When WMo3Te4Se4 in P3m1 is calculated with r²SCAN+rVV10, the conduction-band density-of-states effective mass is 1.9 mₑ, the effective DOS N_c (T = 300 K) is 6.7e+19 cm⁻³, the energy separation between the two lowest conduction bands is 0.00 eV, the hole effective mass is 0.90 mₑ, the m_dh* is 1.4 mₑ and the effective valence band density of states (300 K) is 4.2e+19 cm⁻³.

When Pr2(C2O4)(HPO3)2·4H2O in P-1 is calculated with DFT (r2SCAN), the conduction-band density-of-states effective mass is 16 mₑ, the effective DOS N_c (T = 300 K) is 1.6e+21 cm⁻³, the energy separation between the two lowest conduction bands is 2.00 eV, the hole effective mass is 18 mₑ, the m_dh* is 18 mₑ and the effective valence band density of states (300 K) is 1.9e+21 cm⁻³.

When Cs2H2SiP4O14 in P-1 is calculated with DFT (r2SCAN), the conduction-band density-of-states effective mass is 0.51 mₑ, the effective DOS N_c (T = 300 K) is 9.2e+18 cm⁻³, the energy separation between the two lowest conduction bands is 1.49 eV, the hole effective mass is 6.6 mₑ, the m_dh* is 7.8 mₑ and the effective valence band density of states (300 K) is 5.5e+20 cm⁻³.

We ran r²SCAN+rVV10 on HgCd4S5 in R3m and found that its conduction-band density-of-states effective mass is 0.12 mₑ, its effective DOS N_c (T = 300 K) is 1.1e+18 cm⁻³, its energy separation between the two lowest conduction bands is 1.10 eV, its hole effective mass is 1.1 mₑ, its m_dh* is 2.0 mₑ and its effective valence band density of states (300 K) is 7.3e+19 cm⁻³.

We ran DFT (r2SCAN) on Na2Ti2As2O in I4/mmm and found that its conduction-band density-of-states effective mass is 1.7 mₑ, its effective DOS N_c (T = 300 K) is 5.6e+19 cm⁻³, its energy difference from the first conduction band to the next with the same spin is 0.24 eV, its hole effective mass is 1.3 mₑ, its m_dh* is 4.8 mₑ and its effective valence band density of states (300 K) is 2.6e+20 cm⁻³.

We ran r²SCAN+rVV10 on KCaAsCl6 in P312 and found that its conduction-band density-of-states effective mass is 2.6 mₑ, its effective DOS N_c (T = 300 K) is 1e+20 cm⁻³, its energy separation between the two lowest conduction bands is 0.21 eV, its hole effective mass is 9.6 mₑ, its m_dh* is 13 mₑ and its effective valence band density of states (300 K) is 1.2e+21 cm⁻³.

We ran r²SCAN+rVV10 on BaGa2Sb2 in Pnma and found that its conduction-band density-of-states effective mass is 0.71 mₑ, its effective DOS N_c (T = 300 K) is 1.5e+19 cm⁻³, its energy separation between the two lowest conduction bands is 0.00 eV, its hole effective mass is 0.45 mₑ, its m_dh* is 1.5 mₑ and its effective valence band density of states (300 K) is 4.4e+19 cm⁻³.

We ran DFT (r2SCAN) on Ag2Cu3F8 in C2/m and found that its conduction-band density-of-states effective mass is 18 mₑ, its effective DOS N_c (T = 300 K) is 1.9e+21 cm⁻³, its energy difference from the first conduction band to the next with the same spin is 0.00 eV, its ΔE from CBM to opposite-spin CBM is 1.08 eV, its hole effective mass is 2.4 mₑ and its m_dh* is 2.7 mₑ.

We ran r²SCAN+U+rVV10 on RbFeBr3 in P-1 and found that its conduction-band density-of-states effective mass is 15 mₑ, its effective DOS N_c (T = 300 K) is 1.4e+21 cm⁻³, its energy difference from the first conduction band to the next with the same spin is 0.00 eV, its m_dh* is 26 mₑ, its effective valence band density of states (300 K) is 3.3e+21 cm⁻³ and its VB1–VB2 splitting in the spin channel of the VBM is 0.00 eV.

When HgTi2I6 in C2/m is calculated with r²SCAN+U+rVV10, the conduction-band density-of-states effective mass is 4.0 mₑ, the effective DOS N_c (T = 300 K) is 2e+20 cm⁻³, the energy difference from the first conduction band to the next with the same spin is 0.00 eV, the ΔE from CBM to opposite-spin CBM is 0.60 eV, the hole effective mass is 0.53 mₑ and the m_dh* is 0.44 mₑ.

When C18H28MnN6O2S2 in P-1 is calculated with r²SCAN+rVV10, the conduction-band density-of-states effective mass is 4.2 mₑ, the effective DOS N_c (T = 300 K) is 2.2e+20 cm⁻³, the energy difference from the first conduction band to the next with the same spin is 0.21 eV, the ΔE from CBM to opposite-spin CBM is 0.25 eV, the m_dh* is 12 mₑ and the effective valence band density of states (300 K) is 1e+21 cm⁻³.

When pyrochlore Er2Sn2O7 is calculated with DFT (r2SCAN), the conduction-band density-of-states effective mass is 0.35 mₑ, the effective DOS N_c (T = 300 K) is 5.2e+18 cm⁻³, the energy separation between the two lowest conduction bands is 1.78 eV, the hole effective mass is 1.8 mₑ, the m_dh* is 4.5 mₑ and the effective valence band density of states (300 K) is 2.4e+20 cm⁻³.

When Cd3Mn2Te5 in I-4m2 is calculated with r²SCAN+rVV10, the conduction-band density-of-states effective mass is 0.25 mₑ, the effective DOS N_c (T = 300 K) is 3.2e+18 cm⁻³, the energy difference from the first conduction band to the next with the same spin is 0.20 eV, the hole effective mass is 1.3 mₑ, the m_dh* is 2.8 mₑ and the effective valence band density of states (300 K) is 1.2e+20 cm⁻³.

We ran DFT (r2SCAN) on CaPbF6 in Fm-3m and found that its conduction-band density-of-states effective mass is 1.0 mₑ, its effective DOS N_c (T = 300 K) is 2.5e+19 cm⁻³, its hole effective mass is 5.6 mₑ, its m_dh* is 21 mₑ, its effective valence band density of states (300 K) is 2.4e+21 cm⁻³ and its E(VB) − E(VB−1) is 0.00 eV.

We ran r²SCAN+rVV10 on K2Tl3Cl5 in C2/m and found that its conduction-band density-of-states effective mass is 2.0 mₑ, its effective DOS N_c (T = 300 K) is 7e+19 cm⁻³, its energy separation between the two lowest conduction bands is 0.34 eV, its hole effective mass is 3.8 mₑ, its m_dh* is 8.0 mₑ and its effective valence band density of states (300 K) is 5.7e+20 cm⁻³.

When LiTl2TbCl6 in P2_1/c is calculated with r²SCAN+rVV10, the conduction-band density-of-states effective mass is 0.80 mₑ, the effective DOS N_c (T = 300 K) is 1.8e+19 cm⁻³, the energy separation between the two lowest conduction bands is 0.00 eV, the hole effective mass is 1.8 mₑ, the m_dh* is 3.0 mₑ and the effective valence band density of states (300 K) is 1.3e+20 cm⁻³.